hexagonal gallium mononitride, substitutional Os impurity at the Ga site (OsGa), net spin 2 μB at charge +3 and 1 μB at charge +2 by HSE06 + one-dimensional multiphonon theory (remark: the repulsion is overstated; such values missed their lab check badly, and real capture can be far faster) → direct nonradiative multiphonon hole capture cross section at T = 300 K, initial charge state +2 1e-20 cm², direct nonradiative multiphonon hole capture cross section at T = 150 K, initial charge state +2 6.2e-22 cm², direct nonradiative multiphonon hole capture cross section at T = 450 K, initial charge state +2 3.5e-20 cm², direct multiphonon hole capture coefficient at 300 K for the defect in charge state +2 1e-13 cm³/s, Ea(σp) near 300 K, q = +2 before capture 0.09 eV